Calculated properties

Q: What does harmonic transition-state theory on r²SCAN+rVV10//rev-vdW-DF2 give for the reaction Ru(EtCp)(dmpd)* → Ru(EtCp)* + dmpd* on Ru(10-15) precovered with 1.2 (EtCp) per nm² (1.69 nm² cell, dmpd: 2,4-dimethylpentadienyl) (remark: the same calculation in rev-vdW-DF2 missed its lab check on clean surfaces' barriers; may be too fast, as any rise to the separated fragments isn't counted)?
A: The decadic logarithm of the forward rate coefficient in s⁻¹ at 200 °C is 11.3, the decadic logarithm of the forward rate coefficient in s⁻¹ at 300 °C is 11.5, the decadic logarithm of the forward rate coefficient in s⁻¹ at 400 °C is 11.7 and the base-10 logarithm of the reaction probability per incident gas molecule at 300 °C, if not blocked by the layer is 0.0.